Calculated properties

r2SCAN+rVV10 gives CaSn2O3 [Pnma] (at 600 K) a κph ∥ a of 4.8 W m-1 K-1, a κ_lat (b axis) of 1.2 W m-1 K-1 and a κ_lat (c axis) of 2.6 W m-1 K-1.